Calculated properties

Formula, Symmetry, System, Theory, ρ(300 K) [micro-ohm cm]
CN₂OZr₄, "P2/m, No. 10", keeping the Ti₄CN₂O lattice, PBEsol, 8